Simulation summary

compound, space group, theory, remark, electronic DOS in a window of about ±0.4 eV centered on the Fermi energy [states/eV per atom]
CaPt3Si, "I4mm, #107", HSE06, -, 0.225
Sc8C3NS3, R-3m, LDA, "doubtful: the average over energy may be far from the value at the Fermi level itself, and can even change the other way", 0.363